Formula & Space group & System & Method & Remark & Result \\
\hline
amorphous In-Ga-O with In:Ga = 1:5 & - & Ga atom (bonded to 4 O; 2.87 Å from the defect) at interstitial H (charge -1; as H on metal; nearest metals Ga at 1.5 Å, Ga at 2.3 Å, Ga at 2.9 Å, Ga at 3.3 Å and In at 3.4 Å) & HSE06 on r2SCAN geometries & such values missed their lab check; a learned potential made the glass; usually not the lowest form at this charge & quadrupole coupling C_Q of ⁷¹Ga -26.9 MHz \\
zinc-blende boron arsenide & - & complex of a carbon-on-arsenic substitution and a boron vacancy defect, charge 0, C3v symmetry, local vibrational mode: the 5th highest of 5, 2-fold degenerate, in a phonon gap & DFT-r2SCAN & its lab check passed, but had no case like this; a nearby empty level may soften the modes too much; another spin is lower in r2SCAN & isotope shift of the harmonic wavenumber (¹³C in place of ¹²C at the defect's C) -5.4 cm-1 \\
amorphous Ga-Zn-O with Ga:Zn = 2:1 & - & O atom (bonded to 2 Ga and 1 Zn; 3.40 Å from the defect) at interstitial H (charge +1; as a hydroxyl; nearest metals Ga at 2.4 Å, Ga at 2.5 Å, Zn at 2.5 Å, Ga at 2.6 Å and Ga at 3.4 Å) & HSE06 on r2SCAN geometries & such values missed their lab check; a learned potential made the glass; includes a lasting rearrangement of the glass & quadrupole coupling C_Q of ¹⁷O 5.02 MHz \\
second transition state in the aqueous cleavage of the Si-O bond of Si(C(CH3)3)(OH)2-OSiH3 (a cluster model of a low-k film or a silane's monolayer) by acid hydrolysis with H3O⁺ & - & 3 further explicit waters, etchant at 1 mol/L, associative path; at this point: Si-O breaks & B3LYP-D4/C-PCM & - & Si-O distance (bond to the leaving group) 2.223 Å; magnitude of the imaginary frequency 88 cm-1 \\
Ta & Im-3m & V migration by the vacancy mechanism, path: the lowest for long-range travel, on Ta's site, paired with a vacancy of Ta & DFT-r2SCAN & a rival form or path lies close; the same calculation in PBEsol missed its lab check & migration volume (positive if pressure raises the barrier) 1.8 Å³; slope of the migration barrier with tensile biaxial strain in the (110) plane (minimum over orientations) -37 meV/%; slope of the migration barrier with tensile biaxial strain in the (110) plane (maximum over orientations) -7 meV/%; slope of the migration barrier with tensile strain under uniaxial stress along [100] -6 meV/% \\
clean Mo(110) & - & band of the C-C stretch of CH bonded to two C, Mo and Pt (mixed with the bend of CH bonded to two C and three Mo; the higher in wavenumber of 2 such; one mode per cell) at the reacting site after the step Pt(MeCp)Me3 → Pt(MeCp)Me2* + Me*, 1.1 nm² supercell & rev-vdW-DF2 & such values missed their lab check in r2SCAN+rVV10; other bonds also changed, which the equation doesn't show; the product may have lower forms & harmonic wavenumber 841 cm-1 \\
reaction Co(tmeda)Cl2* → Co(CH3N(CH2)CH2CH2N(CH3)CH3)Cl2* + H* on Si-terminated CoSi2(111) precovered with 6.1 Co per nm² & - & 1.49 nm² cell, tmeda: tetramethylethylenediamine & optB88-vdW//rev-vdW-DF2 & the same calculation in rev-vdW-DF2 missed its lab check on clean surfaces' barriers; the barrier may be too high, as the path starts above the reactants' lowest state; the clean surface was searched harder than the layer; the clean surface's value is doubtful; it binds differently on the clean surface & energy of the transition state less that on the clean surface, both relative to the gas -0.67 eV \\
the aqueous cleavage of the In-P bond of In(OH)2(H2O)-PH2 (a cluster model of InP) by water & - & 4 further explicit waters, in pure water, hydrolysis & PBE0-D3(BJ)/SMD//B3LYP-D4 & this method missed its lab check; in ωB97M-V/SMD it lies below a neighboring minimum, so is no barrier from that side; includes the metal's uptake of water; the metal may hold too few waters & Gibbs energy of the second transition state relative to the separated reactants (In-P breaks, 25 °C) 36.4 kJ/mol \\
amorphous In-Zn-O with In:Zn = 1:5 & - & Zn atom (bonded to 4 O; 3.52 Å from the defect) at interstitial H (charge -1; as a hydroxyl; nearest metals Zn at 2.0 Å, Zn at 2.3 Å, Zn at 2.5 Å, Zn at 2.5 Å and Zn at 2.8 Å) & LAK on r2SCAN geometries & such values missed their lab check; a learned potential made the glass; it may ionize in a larger cell; metals trap two of the electrons, and in HSE06 such forms are almost never as stable as charge +1; the sign means little, as η is near 1 & quadrupole coupling C_Q of ⁶⁷Zn 19.0 MHz \\
3R-molybdenum disulphide & R3m & platinum-on-molybdenum substitution & DFT-HSE06 & - & distance from the Pt atom to its nearest neighbour, S (charge 0) 2.30 Å; displacement of the Pt atom from the lattice site (charge 0) 0.60 Å; distance from the Pt atom to its nearest neighbour, S (charge -1) 2.30 Å; displacement of the Pt atom from the lattice site (charge -1) 0.67 Å; distance from the Pt atom to its nearest neighbour, S (charge -2) 2.30 Å; displacement of the Pt atom from the lattice site (charge -2) 0.69 Å \\
AlN(10-10) with one NH2 adsorbed at each top-layer Al site and one H at each top-layer N site & - & surface N atom (bonded to Al, and to Ti of the adsorbate; accepting an H bond from N; 0.1 Å below the adsorbate-free surface's top heavy atom) beside the adsorbed product of the step N-H* + TiCl4 → N-TiCl3* + HCl, θ = 1.08 nm⁻² & r2SCAN ΔSCF on r2SCAN+rVV10 geometries & its lab check passed, but had no case like this; the product may have lower forms & core-level N 1s binding energy (from the vacuum level of the adsorbate-free surface, calibrated to one measured line) 399.24 eV; core-level N 1s binding-energy shift (relative to the substrate's own line) -1.63 eV; initial-state part of the N 1s shift (relative to the substrate's own line) -1.36 eV; final-state (screening) part of the N 1s shift (relative to the substrate's own line) -0.27 eV \\
rutile stannic oxide & - & complex of an indium-on-tin substitution and an indium-on-tin substitution, charge -1, spin 1/2, about Cs symmetry, nucleus: Sn with 6 O at 2.03 to 2.09 Å, 3.71 Å from the atom with the most spin & PBEsol on HSE06 geometries & the isotropic part lacks core polarization & isotropic ¹¹⁹Sn hyperfine coupling a 29.7 MHz; axial ¹¹⁹Sn hyperfine coupling b (A∥ = a + 2b) -0.25 MHz \\
ZnSe (zinc(II) selenide) & - & titanium-on-zinc substitution, charge +2, atom: Zn with 4 Se at 2.42 to 2.58 Å, 4.1 Å from the defect & DFT-r2SCAN & - & Bader charge of Zn (ground state) 0.80 e; change in the Bader charge of Zn (from the perfect crystal) 0.00 e \\
amorphous indium gallium zinc oxide with an atomic ratio of In:Ga:Zn = 3:1:1 & - & O atom (neighbours Zn at 2.05 Å (which has 4 O), Zn at 2.08 Å (4 O), In at 2.10 Å (5 O), In at 2.16 Å (4 O); 2.46 Å from the defect) at an O vacancy (charge +2; the missing O was bonded to 3 In and 1 Zn; nearest metals In at 2.5 Å, In at 2.6 Å, Zn at 2.7 Å, In at 2.9 Å and In at 3.4 Å) & DFT-r2SCAN & such values missed their lab check; a learned potential made the glass & quadrupole coupling C_Q of ¹⁷O 2.65 MHz; field-gradient asymmetry η 0.48 \\
amorphous In-Zn oxide (In:Zn = 1:3) & - & Zn atom (bonded to 5 O; 3.86 Å from the defect) at an O vacancy with one H 2.5 Å away (charge -1; as H on metal; the missing O was bonded to 1 In and 3 Zn; the metals nearest to the vacant site are Zn at 1.5 Å, Zn at 1.7 Å, In at 2.1 Å, Zn at 2.1 Å and Zn at 3.1 Å) & DFT-r2SCAN & not checked against measurements; a learned potential made the glass; it may ionize in a larger cell; metals trap two of the electrons, and in HSE06 such forms are almost never as stable as charge +1; without the cell's charged background, about 0.2 eV higher per unit of positive charge; with the core hole its sign may differ & initial-state Zn 1s binding-energy shift (relative to its element's mean in the defect-free film) 0.18 eV; initial-state Zn 1s binding-energy shift (relative to the same atom without the defect) 0.10 eV \\
monoclinic zirconium dioxide & - & complex of a fluorine-on-oxygen substitution and a niobium-on-zirconium substitution, charge 0, spin 1, on the O site with 3 Zr at a mean 2.09 Å, about C1 symmetry, nucleus: Nb with 6 O at 2.09 to 2.28 Å and 1 F at 2.22 Å, part of the defect and with the most spin & DFT-HSE06 & transition-metal guests' couplings missed their lab check; the orbital term is left out, and may be large & axial ⁹³Nb hyperfine coupling b (A∥ = a + 2b) -25.4 MHz \\
a parallel bilayer of WSi2N4 in AbBcBbA BcCaCcB stacking & - & at +2% biaxial strain, sites lettered from the bottom, anions in capitals & HSE06 on r2SCAN+rVV10 geometries & not checked against measurements & calculated band gap 2.02 eV \\
clean W(110) & - & Cl atom (in BCl2; bonded to B, and to 2 W of the surface) of the adsorbed product of the step BCl3 → BCl2* + Cl*, θ = 0.88 nm⁻² & RPBE ΔSCF on r2SCAN+rVV10 geometries & not checked against measurements; the product may have lower forms & core-level Cl 2p3/2 binding-energy shift (relative to Cl bonded to B in gaseous BCl3, after adding the adsorbate-free surface's work function) -2.13 eV \\
fluorinated (001)-oriented m-HfO2 slab with 7.6 bridge-bonded F atoms per nm² & - & C atom (bonded to 2 O and C) of intact adsorbed acetic acid, θ = 0.95 nm⁻² & r2SCAN ΔSCF on r2SCAN+rVV10 geometries & not checked against measurements; one of several forms of this termination; the surface is metastable, as it has a lower form & initial-state part of the C 1s shift (relative to C bonded to 2 O and C in gaseous AcOH) 1.62 eV \\
additional H atom in a-Ru37Ta37N26 & - & in one cell, at the highest saddle of the easiest endless path, with nearby atoms Ru 1.68, Ru 1.69, Ta 1.89 Å away & DFT-r2SCAN & a learned potential made the glass & Bader charge of H -0.35 e; rough partial volume of H 3.2 Å³; largest displacement of a host atom (one of Ta) 0.22 Å \\
amorphous InGaZnO4 surface carrying 6.9 × 10¹⁴ OH/cm² & - & band of the torsion of CH3 bonded to C (mixed with the skeletal bend at N bonded to two C and Si; one mode per cell) at the reacting site before the step O-H* + O-SiH2(NEt2)* → (O)2SiH2* + HNEt2 (earlier: SiH2(NEt2)2 binds at O-H and loses NEt2 as HNEt2), 1.2 nm² supercell & r2SCAN+rVV10 & such values missed their lab check in r2SCAN+rVV10; one small patch, and a learned potential made the glass & harmonic wavenumber 344 cm-1; harmonic wavenumber with D in place of H 286 cm-1 \\
SiCl4 on the Ni/Si-terminated (111) surface of NiSi at an initial PF3 coverage of 2.6 nm⁻² & - & 1.16 nm² surface supercell & rev-vdW-DF2 & this method missed its lab check on clean surfaces & adsorption energy (negative if bound) -0.38 eV; change in adsorption energy from the clean surface (positive if weaker) 0.02 eV \\
cubic Zn3MgSe4 & P-43m & erbium-on-zinc substitution, alloy with ordered site occupancies & DFT-HSE06 & - & distance from the Er atom to its nearest neighbour, Se (charge +1) 2.68 Å; displacement of the Er atom from the lattice site (charge +1) 0.02 Å \\
cubic WN (tungsten mononitride) & Pm-3m & one B atom captured by the N monovacancy, 6-fold W-coordinated B, relative to the defect-free host, chemical potentials of α-rhombohedral B and pure N & DFT-r2SCAN & not checked against measurements; a site further from the vacancy may bind it more & solution energy (without zero-point energy) 2.82 eV \\
N_O point defect close to the interface of amorphous Al2O3 on amorphous InGaZnO4 & - & d_int = 0.6 Å (in a-InGaZnO4, from interface #2) & DFT-r2SCAN & one site in one model; one charge is only metastable; the glass itself may hold the carrier; the same calculation in HSE06 missed its lab check & transition level above valence band of amorphous InGaZnO4 (0/-1) 1.53 eV \\
OH⁻ attack on a Si(OSiH3)F2-OSiH3 cluster representing SiO2 with Si–O bond rupture in aqueous medium & - & microsolvated by 4 extra waters, 1 mol/L etchant, associative route & r2SCAN-D4/SMD//B3LYP-D4 & this method missed its lab check; the change with temperature is unreliable & log10 of the Eyring rate per bond in s⁻¹ (80 °C, 1 mol/L of etchant) 4.3 \\
hydroxylated wurtzite ZnO(0001), with 5.6 bridging OH per nm² & - & reaction O-H* + O-ZnCl* → (O)2Zn* + HCl (later ligand exchange; following O-H* + ZnCl2 → O-ZnCl* + HCl; the grafted Zn is bonded to one O and one OH of the surface), 1.08 nm² cell & transition-state theory on rev-vdW-DF2//r2SCAN+rVV10 & r2SCAN+rVV10 missed its lab check on barriers; the polar slab has an unscreened field; the products lie above the transition state; the saddle may be that of another motion & log10 of the rate constant of crossing the barrier in s⁻¹ (100 °C) -16.7; log10 of the rate constant of crossing the barrier in s⁻¹ (200 °C) -10.2; log10 of the rate constant of crossing the barrier in s⁻¹ (300 °C) -6.0; log10 of the rate constant of crossing the barrier in s⁻¹ (400 °C) -3.0 \\
C–N bond scission in CN* to give C* + N* on Ir(111) at a precoverage of 5.8 N nm⁻² & - & 1.03 nm² surface supercell & r2SCAN+rVV10//rev-vdW-DF2 & not checked against measurements & reaction energy (each species adsorbed separately) 1.12 eV \\
amorphous In-Ga-Zn oxide (In:Ga:Zn = 1:3:6) & - & O atom (bonded to 1 Ga and 3 Zn; 3.11 Å from the defect) at an O vacancy with one H 4.0 Å away (charge -1; as H on metal; the missing O was bonded to 2 Ga and 2 Zn; the metals nearest to the vacant site are Ga at 1.3 Å, Zn at 1.8 Å, Zn at 2.0 Å, Zn at 3.1 Å and Ga at 3.6 Å) & DFT-r2SCAN & not checked against measurements; a learned potential made the glass; metals trap two of the electrons, and in HSE06 such forms are almost never as stable as charge +1; includes a lasting rearrangement of the glass; without the cell's charged background, about 0.2 eV higher per unit of positive charge; with the core hole its sign may differ & initial-state O 1s binding-energy shift (relative to its element's mean in the defect-free film) 0.23 eV; initial-state O 1s binding-energy shift (relative to the same atom without the defect) 0.24 eV \\
RhCp adsorbed on Si-terminated MnP-type RhSi(011) (axes b < a < c) precovered with 15.2 Si per nm² & - & 1.58 nm² cell & RPBE//rev-vdW-DF2 & the same calculation in rev-vdW-DF2 missed its lab check on clean surfaces & formation energy (against Rh(s), CH4(g) and H2(g)) 5.24 eV; change in adsorption energy from the clean surface (positive if weaker) -0.14 eV \\
amorphous In-Zn-O with In:Zn = 5:1 & - & O atom (bonded to 3 In and 1 Zn; 3.29 Å from the defect) at interstitial H (charge -1; as a hydroxyl; nearest metals In at 2.6 Å, In at 2.8 Å, In at 2.8 Å, In at 2.8 Å and In at 2.8 Å) & DFT-r2SCAN & such values missed their lab check; a learned potential made the glass; it may ionize in a larger cell; metals trap two of the electrons, and in HSE06 such forms are almost never as stable as charge +1; includes a lasting rearrangement of the glass & quadrupole coupling C_Q of ¹⁷O 2.68 MHz; field-gradient asymmetry η 0.55 \\
thermal ALD of ScSi on Sc/Si-terminated ScSi(010) (axes c < a < b) from ScCp3, then SiHCl3, then H2 & - & doses: 10 Pa for 2 s then 100 Pa for 10 s then 100 Pa for 10 s, with 5 s purges & a mean-field microkinetic model on RPBE//rev-vdW-DF2 (worse than guessing on published processes) & this model missed its lab check; the model has no silicide that is richer in Si; the precursor already loosens a ligand as it lands; the model has no sink for the precursor's carbon, so any that stays limits growth; some by-products' volatility is assumed; self-limited growth, with solid C favoured & net Sc growth per cycle (400 °C) 0.39 atoms/nm² \\